r2SCAN+rVV10 predicts that an F atom (bonded to Ti of the surface) of reacted F2 (split into 2 × F (on Ti)) on chlorinated rutile TiO2(110), with 2.6 terminal Cl and 2.6 bridging Cl per nm² (adsorbed at an areal density of 0.87/nm²) (remark: other products may be lower) has a r(F_ads–Ti_surf) of 1.76 Å and a vertical distance above the highest heavy atom of the adsorbate-free surface of -0.5 Å.